{"formula": "a Ga dangling bond (backed by three N) near the interface of SiO2 on the polar faces of GaN", "case": "0.7 Å into the GaN from interface 1, the Ga face, (0001), of GaN against SiO2, total charge 0, reaction: among the atoms of Ga-F + H2O, a step that breaks Ga-O, Ga-F and O-H and forms Ga-O, Ga-O and F-H", "xc": "r2SCAN", "remark": "one path at one site in one model; a more direct path may be much lower; an end point may not be fully relaxed; may include a change elsewhere in the stack; not checked against measurements", "transition-state energy relative to the isolated neutral passivated site and gas-phase H₂O [eV]": -0.13}